Simulation summary

Calculations on B2 cesium chloride with LDA yield a mean electronic relative permittivity of 3.170, a long-wavelength refractive index (mean over directions) of 1.780 and a birefringence (extraordinary less ordinary index) of 0.000. Experiment gives it an electronic permittivity of 2.62 and a refractive index of 1.6418 (at 589 nm).
With PBEsol, we obtain for tetragonal perovskite barium titanium oxide (pressure: 8 GPa) a mean electronic relative permittivity of 6.641 and a long-wavelength refractive index (mean over directions) of 2.577. Experimentally, BaTiO3 (P4mm) at ambient pressure has an electronic permittivity of 5.76 (square of refractive index) and a refractive index of 2.4 (average).
Calculations on ZnCd₂S₂Se (No. 156) (ε = +3.6% along [112̄0], all other strain components zero) with PBE (remark: doubtful) yield a mean electronic relative permittivity of 6.862 and a long-wavelength refractive index (mean over directions) of 2.619.
Calculations on fluorite-type mercury(II) fluoride (pressure: 2.5 GPa) with PBEsol (remark: doubtful) yield a mean electronic relative permittivity of 3.891.
With r²SCAN, we obtain for fluorite-type strontium chloride (No. 225) a mean electronic relative permittivity of 2.766, a long-wavelength refractive index (mean over directions) of 1.663 and a birefringence (extraordinary less ordinary index) of 0.000. Experiment gives it an electronic permittivity of 2.7 (fluorite, 80 K) and a refractive index of 1.65 (at 589 nm).
With PBE, we obtain for double perovskite NbScBa₂O₆ (No. 225) a mean electronic relative permittivity of 5.181, a long-wavelength refractive index (mean over directions) of 2.276 and a birefringence (extraordinary less ordinary index) of 0.000.
With LDA, we obtain for cubic aluminum nitride (No. 216) a mean electronic relative permittivity of 4.487, a long-wavelength refractive index (mean over directions) of 2.118 and a birefringence (extraordinary less ordinary index) of 0.000. Measurements on it find an electronic permittivity of 4.2 (zinc blende). Measurements on AlN (P63mc) find a refractive index of 2.2.
With PBE, we obtain for CaBrCl (calcium bromide chloride) (No. 10) (biaxially strained by +2.4% in the (001) plane) a mean electronic relative permittivity of 3.031 and a long-wavelength refractive index (mean over directions) of 1.741.
Calculations on AgSrSF (No. 129) (ε = -3.6% along [001], all other strain components zero) with PBEsol (remark: doubtful) yield a mean electronic relative permittivity of 5.380 and a long-wavelength refractive index (mean over directions) of 2.320.
Calculations on TiO2 (Pnma) with PBEsol yield a mean electronic relative permittivity of 4.350. Experiment gives TiO2 (rutile, P42/mnm) an electronic permittivity of 7.
With PBE, we obtain for Mg₃HgS₃Se (No. 156) (remark: doubtful) a mean electronic relative permittivity of 5.300.
With PBE+D3(BJ), we obtain for Janus SnSSe (P3m1) (remark: doubtful) a mean electronic relative permittivity of 10.19 and a long-wavelength refractive index (mean over directions) of 3.193.